Computed values

[DFT-PBEsol] Be4HfTi3Si4 [P2/m, No. 10], Nb(Ti) center (site 3 of 3), 1/6 substitution: energy of substitution = 0.3 eV